Calculated properties

tetragonal CoGa2 in P4/mmm ((110)-plane biaxial strain: -2%) was studied in MACE-MPA-0 (machine-learned potential), where its cell volume per atom equals 14.5 Å3/atom.
Within r²SCAN, orthorhombic BaMg2As2 in Fddd is found to have a cell volume per atom of 27.4 Å3/atom.
tetragonal GaB2N2P in I-4m2 was studied in r²SCAN, where its cell volume per atom equals 9.6 Å3/atom.
Within r2SCAN+SOC, trigonal Nb2WTiC4 in P3m1 is found to have a cell volume per atom of 11.1 Å3/atom.